Calculated properties

1. SnSi2O6 (C222), +1.5% biaxial strain in the (100) plane: PW91 average electron effective mass 0.69 m_e
2. rhombohedral scandium bismuth aluminum oxide (ScBiAl₂O₆) (R3), +1% biaxial strain parallel to (0001): r2SCAN average electron effective mass 0.61 m_e
3. In2SeS (Pmn21), +0.8% biaxial strain in the (001) plane: PBE average electron effective mass 0.39 m_e
4. 3C-germanium carbide, (110) plane strained biaxially by -2.25%, remaining dimensions unchanged: PBEsol average electron effective mass 0.32 m_e